DFT results

* amorphous InGaZnO4, In atom (neighbours O at 2.02, 2.08, 2.13, 2.25 and 2.30 Å; nearest metal Zn at 2.98 Å; 5.04 Å from the defect) at an O vacancy (charge +1; the missing O was bonded to 1 In, 1 Ga and 1 Zn; nearest metals Ga at 1.9 Å, Zn at 2.3 Å, In at 2.5 Å, Zn at 3.2 Å and In at 3.4 Å): HSE06 on r²SCAN geometries (remark: not checked against measurements; a learned potential made the glass; it may ionize in a larger cell; this method's Ga and In couplings were 30 to 70% too small in two measured radicals; the isotropic part lacks core polarization; this form is never the stable one in HSE06) isotropic hyperfine constant A_iso of ¹¹⁵In 258 MHz, smallest-magnitude principal value of the ¹¹⁵In hyperfine tensor 253 MHz, middle eigenvalue of the In-115 hyperfine matrix (ordered by magnitude) 253 MHz, largest-magnitude principal value of the ¹¹⁵In hyperfine tensor 267 MHz